Simulation summary

formula, symmetry, case, functional, remark, result
LiScRhSb (lithium scandium rhodium antimonide), F-43m, "neutral Rh-on-Li antisite defect (Rh_Li), 64-atom supercell", PBEsol, -, net spin moment of the cell 1.996 μB; largest spin moment on one atom 0.683 μB
Sc2InN3 (scandium indium nitride), Pmmm, "neutral N interstitial (N_i), 24-atom supercell", r2SCAN, -, net spin moment of the cell 1 μB; largest spin moment on one atom 0.193 μB
MgSc2HfO6, R3, "Nb substituting for Hf, 1 in 4", PBEsol, -, net spin moment of the cell 0.998 μB
Ba3Hf2ZrO9 (barium hafnium zirconium oxide), P-3m1, "Nb-for-Hf substitution (Nb_Hf), substituted fraction x = 1/6", PBEsol, "doubtful: the moment doesn't fit the electron count, so bands are partly filled on this k-mesh", net spin moment of the cell 0.778 μB; largest spin moment on one atom 0.246 μB
Cd2HgS3, Cm, "Cu substituting for Cd (site 4 of 4), 1 in 12", OFR2, doubtful, net spin moment of the cell 0.311 μB; largest spin moment on one atom 0.114 μB
Tl3TeO3F3, R3, "Cd-for-Tl substitution (Cd_Tl) (next to 3 F and 3 O), substituted fraction x = 1/9", r2SCAN+rVV10, -, net spin moment of the cell 1 μB; largest spin moment on one atom 0.228 μB
UNi4Sn intermetallic, F-43m, "neutral Ni-on-Sn antisite defect (Ni_Sn), 24-atom supercell", LDA, doubtful, net spin moment of the cell 0.021 μB
Ti2Ta2Co, I4/mmm, "neutral Ta-on-Co antisite, 25-atom cell", HSE06, doubtful: the result may have an error that comes from the set-up or the analysis, net spin moment of the cell 0.646 μB
zinc-blende ZnO, -, "Ru-for-Zn substitution (Ru_Zn), substituted fraction x = 1/16", AK13, "doubtful: the run may have ended in a false, metastable or unconverged electronic or spin state", net spin moment of the cell 4.031 μB
Ba3SrFe2O9 (barium strontium iron oxide), P-3m1, "neutral O-site vacancy (V_O) (6-fold site), 45-atom supercell", MS-B86bl, not the ground state, net spin moment of the cell 16 μB; largest spin moment on one atom 2.260 μB
Fr2KFeF6 (francium potassium iron fluoride), Fm-3m, "Ag-for-K substitution (Ag_K), substituted fraction x = 1/4", r2SCAN, -, net spin moment of the cell 20 μB; largest spin moment on one atom 4.262 μB
Ba2In2O5, C2/c, "neutral Ba vacancy (site 2 of 2), 36-atom cell", r2SCAN, "doubtful: the moment doesn't fit the electron count, so bands are partly filled on this k-mesh", net spin moment of the cell 1.875 μB; largest spin moment on one atom 0.846 μB